## monoclinic GeSi₂ (C2/m, monoclinic), [100] axis strained uniaxially by -3%
DFT-PBE results
volume: 21.2 Å³ per atom

## trigonal NbTi₂O₆ (P3̄m1, trigonal)
PBE+U results
spin polarisation near the Fermi level: 99.00 %
largest spin moment on one atom: 0.429 μB

## monoclinic ordered Mg₀.₅Cd₀.₂₅Hg₀.₂₅Te (Cm, monoclinic), biaxially strained by -1.5% in the (001) plane
RPBE results
volume: 36.6 Å³ per atom

## La2FeAlO6 (I4/m)
PET-OMat-S (machine-learned potential) results
volume: 11.5 Å³ per atom

## monoclinic ordered ReS₀.₇₅Se₁.₂₅ (Cm, monoclinic)
DFT (LDA) results
remark: doubtful: it includes the strain energy of another functional's geometry
formation energy: -0.36 eV per atom

## orthorhombic ZrTa₃Si₄ (Pmm2, orthorhombic)
DFT-PBEsol results
lattice constant a: 3.379 Å
lattice constant b: 7.913 Å
lattice constant c: 4.831 Å
density: 9.596 g/cm³
mean distance to the nearest neighbour: 2.645 Å

## trigonal YInAlN₃ (P3m1, trigonal)
LDA (VWN) results
hole mass (harmonic mean over directions): 0.714 m_e

## tetragonal Fe₂B (I4/mcm, tetragonal)
DFT (LDA) results
calculated band gap: 0.00 eV
experimental value: band gap 0 eV (a metal, no gap)